Task: estimate the r2SCAN result for B on C's site next to interstitial F in 4H-SiC (P63mc) (in its lowest form at each charge) (remark: not checked against measurements).
Answer: lowest principal value of the elastic dipole (positive if it expands the crystal) (charge +1, Fermi level at the valence band top) 10.6 eV, middle principal value of the elastic dipole (positive if it expands the crystal) (charge +1, Fermi level at the valence band top) 17.3 eV and highest principal value of the elastic dipole (positive if it expands the crystal) (charge +1, Fermi level at the valence band top) 30.7 eV

Task: estimate the HSE06 result for Ca in an interstitial position (Caᵢ) in diamond cubic Si (lowest-energy configuration for each charge state) (remark: the spin is unsure).
Answer: lowest principal value of the elastic dipole (positive if it expands the crystal) (charge 0) 10.9 eV, middle principal value of the elastic dipole (positive if it expands the crystal) (charge 0) 10.9 eV and highest principal value of the elastic dipole (positive if it expands the crystal) (charge 0) 11.8 eV

Task: estimate the r2SCAN result for an O vacancy complexed with Hf-site Sn (V_{O}–Sn_{Hf}) in monoclinic HfO₂ (lowest-energy configuration for each charge state) (remark: not checked against measurements).
Answer: lowest principal value of the elastic dipole (positive if it expands the crystal) (charge 0) -3.2 eV, middle principal value of the elastic dipole (positive if it expands the crystal) (charge 0) 1.1 eV and highest principal value of the elastic dipole (positive if it expands the crystal) (charge 0) 2.6 eV